At the r2SCAN+rVV10 level, triclinic Pd$_2$SiGeS$_8$ (P$\bar{1}$) shows a hole mass (harmonic mean over directions) of 0.912 m_e. According to GLLB-SC, monoclinic BaSr$_2$CaSe$_4$ (P2/m) has a hole mass (harmonic mean over directions) of 0.537 m_e. At the rev-vdW-DF2 level, monoclinic Ca$_2$Li$_2$HfSe$_5$ (C2/m) shows a hole mass (harmonic mean over directions) of 0.409 m_e. At the vdW-DF-cx level, Sr2TlInBrCl5 (P1) shows a hole mass (harmonic mean over directions) of 3.362 m_e and an energy of mixing from Sr2TlInBr6 and Sr2TlInCl6 in the R3 structure of 0.238 meV/atom. According to HSE, SrCaSn2Te2S2 (P2/m) has a hole mass (harmonic mean over directions) of 0.307 m_e. At the r²SCAN level, monoclinic Li2ZnSnSTe3 (Cm, monoclinic) (remark: doubtful) shows a hole mass (harmonic mean over directions) of 0.697 m_e. At the r²SCAN level, tetragonal LiCuIn$_2$Te$_4$ (I$\bar{4}$2m) shows a hole mass (harmonic mean over directions) of 0.279 m_e. At the optB86b-vdW level, monoclinic Na$_2$TeBr$_4$I$_2$ (C2/m) shows a hole mass (harmonic mean over directions) of 3.047 m_e. According to GGA-PBEsol, tetragonal ZnSiSb$_2$ (I$\bar{4}$2d) has a hole mass (harmonic mean over directions) of 0.088 m_e, a shear modulus (Hill average) of 32.10 GPa, a Young's modulus (Hill average) of 80.99 GPa, an elastic constant C11 of 86.47 GPa and an elastic constant C12 of 41.26 GPa. According to LDA (VWN), tetragonal LiLuS$_2$ (I4$_1$/amd) has a hole mass (harmonic mean over directions) of 0.514 m_e. According to GGA-PBEsol, rhombohedral Au$_3$NbSe$_3$Te (R3m) has a hole mass (harmonic mean over directions) of 0.360 m_e, a shear modulus (Hill average) of 18.59 GPa, a Young's modulus (Hill average) of 47.38 GPa, an elastic constant C11 of 62.01 GPa and an elastic constant C12 of 22.22 GPa. According to r²SCAN, monoclinic Na$_2$Li$_2$HfO$_4$ (C2/m) (remark: doubtful) has a hole mass (harmonic mean over directions) of 1.412 m_e. At the LDA level, tetragonal MgCdO$_2$ (I$\bar{4}$2d) shows a hole mass (harmonic mean over directions) of 0.797 m_e. According to optB88-vdW, rhombohedral ZrSn$_3$S$_5$Se$_3$ (R3m) (remark: doubtful: the gap is so narrow that the bands may be inverted) has a hole mass (harmonic mean over directions) of 0.354 m_e. According to SCAN+rVV10, Ga4SiO4 (I-4) has a hole mass (harmonic mean over directions) of 2.263 m_e. According to TASK, monoclinic AlVO$_4$ (P2/c) (remark: doubtful) has a hole mass (harmonic mean over directions) of 1.088 m_e. At the LDA level, rhombohedral CsN$_3$ (R$\bar{3}$m) shows a hole mass (harmonic mean over directions) of 1.512 m_e, a shear modulus (Hill average) of 2.37 GPa, a Young's modulus (Hill average) of 6.87 GPa, an elastic constant C11 of 24.80 GPa and an elastic constant C12 of 16.95 GPa. According to HLE16, tetragonal AuAlSe$_2$ (P4$_2$/m) has a hole mass (harmonic mean over directions) of 0.980 m_e. At the GGA-PBEsol level, orthorhombic NaBa$_2$TaO$_5$ (Immm) (remark: doubtful) shows a hole mass (harmonic mean over directions) of 5.585 m_e. According to r²SCAN, tetragonal Ba$_4$PbTeSe$_4$ (I4/m) (remark: doubtful) has a hole mass (harmonic mean over directions) of 0.281 m_e. According to rVV10, rhombohedral Zr$_3$TiF$_8$ (R3m) has a hole mass (harmonic mean over directions) of 1.194 m_e, a shear modulus (Hill average) of 37.56 GPa, a Young's modulus (Hill average) of 92.28 GPa, an elastic constant C11 of 222.3 GPa, an elastic constant C12 of 42.30 GPa and an elastic constant C13 of 19.71 GPa. At the r²SCAN level, trigonal RbScMnCl$_6$ (P312) (remark: doubtful) shows a hole mass (harmonic mean over directions) of 5.635 m_e. At the GGA-PBEsol level, orthorhombic RbKAu$_2$SeS (Amm2) shows a hole mass (harmonic mean over directions) of 0.786 m_e, a shear modulus (Hill average) of 6.73 GPa, a Young's modulus (Hill average) of 17.44 GPa, a Poisson's ratio (Hill average) of 0.295 and a longitudinal speed of sound in a polycrystal of 1.981 km/s. According to GGA-PBEsol, cubic LiTaOsGe (F$\bar{4}$3m) has a hole mass (harmonic mean over directions) of 0.477 m_e, a shear modulus (Hill average) of 89.79 GPa, a Young's modulus (Hill average) of 235.2 GPa, an elastic constant C11 of 273.3 GPa and an elastic constant C12 of 171.8 GPa. According to GGA-PBEsol, orthorhombic IrPTe (Pmn2$_1$) (remark: doubtful: the gap is so narrow that the bands may be inverted) has a hole mass (harmonic mean over directions) of 0.267 m_e. At the SCAN+rVV10 level, monoclinic HfPt$_2$S$_2$Se$_4$ (C2/m) shows a hole mass (harmonic mean over directions) of 1.004 m_e. At the vdW-DF3-opt1 level, monoclinic KAl$_2$NbO$_6$ (C2/m) (remark: doubtful) shows a hole mass (harmonic mean over directions) of 1.654 m_e. According to HISS, monoclinic CaInAlCl$_4$F$_2$ (C2) (remark: doubtful) has a hole mass (harmonic mean over directions) of 2.853 m_e. At the WC level, rhombohedral CsNaLiLaI$_6$ (R3) (remark: doubtful) shows a hole mass (harmonic mean over directions) of 1.298 m_e. According to GGA-PBEsol, CuAl3As2Se2 (P-4m2) has a hole mass (harmonic mean over directions) of 0.348 m_e, a shear modulus (Hill average) of 33.48 GPa, a Young's modulus (Hill average) of 87.07 GPa, an elastic constant C11 of 128.4 GPa and an elastic constant C12 of 34.03 GPa. According to r2SCAN+D3(BJ), triclinic Zr$_2$SnS$_5$Te (P1) has a hole mass (harmonic mean over directions) of 0.598 m_e. According to mBJ, MgInNO (Pmc21) (remark: doubtful) has a hole mass (harmonic mean over directions) of 1.832 m_e.